Simulation summary

Compound & Case & Method & Remark & Ground-state intrinsic atomic orbital charge q_IAO of Ga [e] \\
\hline
bilayer of a-Al2O3 on top of a-InGa3Zn2O8 & Ga atom (bonded to 4 O at 1.80 to 1.87 Å; 2.0 Å from the defect's centre; 5.2 Å into the amorphous InGa3Zn2O8 from the interface) at an O vacancy (charge +2; 6.5 Å into the amorphous InGa3Zn2O8 from the interface) in a stack & HSE06 & one small model of the interface; includes a wider rearrangement of the stack; atoms move off their sites & 1.08 \\
bilayer of a-Al2O3 on top of a-InGaZnO4 & Ga atom (bonded to 6 O at 1.88 to 2.11 Å; bonded to the added O; 5.4 Å into the amorphous InGaZnO4 from the interface) at interstitial O (charge -2; 6.4 Å into the amorphous InGaZnO4 from the interface) in a stack & HSE06 & one small model of the interface; includes a wider rearrangement of the stack & 1.03 \\
bilayer of a-SiO2 on top of a-InGaZnO4 & Ga atom (bonded to 4 O at 1.82 to 1.95 Å; 3.2 Å from the defect's centre; 3.3 Å into the amorphous InGaZnO4 from the interface) at an O vacancy with 2 N in place of 2 O beside it (charge +2; 1.1 Å into the amorphous InGaZnO4 from the interface) in a stack & HSE06 & one small model of the interface; includes a wider rearrangement of the stack; an unsure alignment & 1.11 \\